First-principles data

r²SCAN predicts that CaCo6P4 in P-6m2 has a DOS at E_F of 0.39 per eV per atom.
r²SCAN gives AgLa6Pt3 in P21/m a DOS at E_F of 1.00 per eV per atom.
r²SCAN gives Mg6YZn6 in Immm a DOS at E_F of 0.24 per eV per atom.
r²SCAN predicts that AuTa2Zn in P4mm has a DOS at E_F of 0.59 per eV per atom.
r2SCAN+rVV10 predicts that YIn3Te4 in R-3m has a DOS at E_F of 0.21 per eV per atom.
r2SCAN+U gives Ag3NiCl6 in R-3 a DOS at E_F of 0.38 per eV per atom.
r²SCAN predicts that Ge3LaPt2 in I4/mmm has a DOS at E_F of 0.56 per eV per atom.
r²SCAN predicts that AlGeNi in P4/nmm has a DOS at E_F of 0.33 per eV per atom.
r²SCAN predicts that Al3Co2Ru in P4/mmm has a DOS at E_F of 0.29 per eV per atom.
r²SCAN predicts that LaFe2Al2B in P4/mmm has a DOS at E_F of 0.37 per eV per atom.
r²SCAN gives AgPd15Sn4 in P4/mmm a DOS at E_F of 0.59 per eV per atom.
r²SCAN predicts that Au2MnPd8 in C2/m has a DOS at E_F of 0.79 per eV per atom.
r²SCAN predicts that BaPd2InSn in P4/nmm has a DOS at E_F of 0.64 per eV per atom.
r2SCAN+rVV10 gives h-ditungsten trinitride a DOS at E_F of 0.37 per eV per atom.
r²SCAN gives Ag2BaGaZn in Imm2 a DOS at E_F of 0.49 per eV per atom.
r²SCAN predicts that NiSc6Zn5 in Cmmm has a DOS at E_F of 0.64 per eV per atom.